t-HfO2 (110) slab in vacuum (P42/nmc, 2 cation layers), indices in the a, b, c = 3.6, 3.6, 5.2 Å setting, adsorbate-free, no symmetry breaking allowed by r2SCAN+rVV10 (remark: not checked against measurements; keeps its phase only while its symmetry is held) => surface stress along the cell's 5.04 Å edge (positive if tensile) 3.98 N/m, surface stress perpendicular to the cell's 5.04 Å edge (positive if tensile) 0.61 N/m, magnitude of the shear surface stress along the cell's 5.04 Å edge 0.00 N/m